First-principles data

| compound | space group | system | functional | remark | result |
|---|---|---|---|---|---|
| As | Cmce | at p = 2 GPa | vdW-DF-C09 | - | mean density of states in a window of roughly ±0.4 eV centred on E_F 0.134 states/eV per atom |
| Ba3Ru2O7 | I4/mmm | on the lattice of Sr3Ru2O7 | r²SCAN | - | mean density of states in a window of roughly ±0.4 eV centred on E_F 0.241 states/eV per atom; spin polarization near the Fermi level -59.65 %; highest spin moment of any atom 1.443 μ_B |
| Al2La3O9Ti | Cmmm | - | GGA-PBEsol | - | mean density of states in a window of roughly ±0.4 eV centred on E_F 0.258 states/eV per atom; spin polarization near the Fermi level 32.04 %; highest spin moment of any atom 0.615 μ_B |
| CNb2 | Pnma | (001) in-plane biaxial strain of +0.75% | LDA | - | mean density of states in a window of roughly ±0.4 eV centred on E_F 0.472 states/eV per atom |
| ordered Hf0.5Zr1.5Cu | P2/m | +4.5% shear, axes [001] and [010] | vdW-DF-cx | - | mean density of states in a window of roughly ±0.4 eV centred on E_F 0.668 states/eV per atom; total energy per atom referenced to zero strain 7.955 meV/atom; shear stress σ_s 3.073 GPa |
| CrS2 | Fd-3m | (001)-plane biaxial strain: +3%, cell clamped out of plane | GGA-PBEsol | - | mean density of states in a window of roughly ±0.4 eV centred on E_F 0.687 states/eV per atom; spin polarization near the Fermi level 79.46 %; highest spin moment of any atom 2.299 μ_B; total energy per atom referenced to zero strain 10.00 meV/atom; mean in-plane stress σ_∥ (positive = tensile) 3.069 GPa |
| MoO4Se | P2/m | at p = 7.5 GPa | MS2 | - | mean density of states in a window of roughly ±0.4 eV centred on E_F 0.262 states/eV per atom; highest spin moment of any atom 1.278 μ_B |
| CrN3NbTi | P-3m1 | 0% unlike-species pairs, P-3m1 ordering | TPSS | - | mean density of states in a window of roughly ±0.4 eV centred on E_F 0.424 states/eV per atom; spin polarization near the Fermi level -4.35 %; highest spin moment of any atom 2.246 μ_B |
| ordered Zr0.5Ti0.5Ge | Pmma | - | GGA-PBEsol | - | mean density of states in a window of roughly ±0.4 eV centred on E_F 0.557 states/eV per atom; max. Γ phonon freq. (computed cell) 282.3 cm^-1 |
| Sn2Si4C5Ge | Pm | -0.5% uniaxial strain along [100] | GGA-PBE | - | mean density of states in a window of roughly ±0.4 eV centred on E_F 0.085 states/eV per atom; total energy per atom referenced to zero strain 0.292 meV/atom; σ (uniaxial, tension positive) -1.311 GPa |
| AuCu5Sn6 | P-3m1 | -0.75% strain applied along the [0001] axis | AM05 | - | mean density of states in a window of roughly ±0.4 eV centred on E_F 0.319 states/eV per atom; total energy per atom referenced to zero strain 0.518 meV/atom; σ (uniaxial, tension positive) -1.148 GPa |
| Sn3Th5 | P6_3/mcm | - | r2SCAN+D3(BJ)+SOC | doubtful | mean density of states in a window of roughly ±0.4 eV centred on E_F 0.766 states/eV per atom |
| Bi2Pt8Te | P4/mmm | - | r²SCAN | - | mean density of states in a window of roughly ±0.4 eV centred on E_F 0.389 states/eV per atom |
| HfMo2N3 | P63/mmc | - | GGA-PBEsol | - | mean density of states in a window of roughly ±0.4 eV centred on E_F 0.331 states/eV per atom; configurational energy (P-6m2 ordering taken as zero) -20.34 meV/atom |
| C3InNb4 | P6_3/mmc | - | GGA-PBEsol | - | mean density of states in a window of roughly ±0.4 eV centred on E_F 0.272 states/eV per atom |
| B5N6Sc | P-6m2 | lattice fixed to that of AlB5N6 | r2SCAN+D3(BJ) | - | mean density of states in a window of roughly ±0.4 eV centred on E_F 0.075 states/eV per atom |
| HfNb7N8 | P2/m | - | WC | - | mean density of states in a window of roughly ±0.4 eV centred on E_F 0.408 states/eV per atom |
| spinel CrCuS4Ti | Imma | (100) in-plane biaxial strain of +1% | LDA | - | mean density of states in a window of roughly ±0.4 eV centred on E_F 0.326 states/eV per atom; spin polarization near the Fermi level 37.01 %; highest spin moment of any atom 3.086 μ_B |
| Mo5N6W | P-3m1 | - | GGA-PBE | - | mean density of states in a window of roughly ±0.4 eV centred on E_F 0.482 states/eV per atom |
| FeNbO6Pb2 | Fm-3m | NSP calculation | RPBE | doubtful | mean density of states in a window of roughly ±0.4 eV centred on E_F 0.422 states/eV per atom |
| C5Mo4Ti4 | Cm | - | LDA | - | mean density of states in a window of roughly ±0.4 eV centred on E_F 0.526 states/eV per atom |
| AlC4SiTi6 | P-6m2 | +2% [1-100] uniaxial strain, lateral dimensions fixed | GGA-PBE | - | mean density of states in a window of roughly ±0.4 eV centred on E_F 0.328 states/eV per atom; total energy per atom referenced to zero strain 5.136 meV/atom; σ (uniaxial, tension positive) 6.725 GPa |
| MoFe2Al | I4/mmm | +2.25% biaxial strain in the (001) plane | GGA-PBEsol | - | mean density of states in a window of roughly ±0.4 eV centred on E_F 0.677 states/eV per atom; highest spin moment of any atom 1.136 μ_B; total energy per atom referenced to zero strain 13.77 meV/atom; mean in-plane stress σ_∥ (positive = tensile) 8.129 GPa |
| LaRu4P12 | Im-3 | +1% uniaxial strain along [001] | rev-vdW-DF2 | - | mean density of states in a window of roughly ±0.4 eV centred on E_F 0.211 states/eV per atom |
| Pd2Au2In3Sn | Amm2 | +2.4% uniaxial strain along [001] | GGA-PBEsol | - | mean density of states in a window of roughly ±0.4 eV centred on E_F 0.331 states/eV per atom; σ (uniaxial, tension positive) 2.115 GPa |
| WMo2ReS8 | Pmm2 | +0.75% uniaxial strain along [001] | GFN1-xTB (tight binding) | doubtful: the average over energy may be far from the value at the Fermi level itself, and can even change the other way | mean density of states in a window of roughly ±0.4 eV centred on E_F 0.232 states/eV per atom |
| AlCo4Ta | P-3m1 | AFM, alternating (11-20) planes | GGA-PBEsol | doubtful: the cell isn't fully relaxed | mean density of states in a window of roughly ±0.4 eV centred on E_F 1.203 states/eV per atom; spin polarization near the Fermi level -14.27 %; highest spin moment of any atom 0.892 μ_B; relative energy (reference: run with ferromagnetic initial moments) 0.26 meV per Co atom |
| ordered PdGe0.25Si0.75 | P2_1/m | - | LDA | - | mean density of states in a window of roughly ±0.4 eV centred on E_F 0.269 states/eV per atom |
| CoAg | P63/mmc | spins ferromagnetic | PW91+SOC | - | mean density of states in a window of roughly ±0.4 eV centred on E_F 1.101 states/eV per atom; highest spin moment of any atom 1.842 μ_B |
| Hf2O8TiW | Pmmm | +2.4% strain applied along the [100] axis | GGA-PBEsol | - | mean density of states in a window of roughly ±0.4 eV centred on E_F 0.394 states/eV per atom; spin polarization near the Fermi level 28.24 %; σ (uniaxial, tension positive) 7.555 GPa |
| HfZr5N6 | Cm | -1.6% biaxial strain in the (001) plane | GGA-PBEsol | - | mean density of states in a window of roughly ±0.4 eV centred on E_F 0.248 states/eV per atom; total energy per atom referenced to zero strain 10.53 meV/atom; mean in-plane stress σ_∥ (positive = tensile) -9.139 GPa |
| CGeSn2 | P3m1 | - | revPBE | - | mean density of states in a window of roughly ±0.4 eV centred on E_F 0.183 states/eV per atom |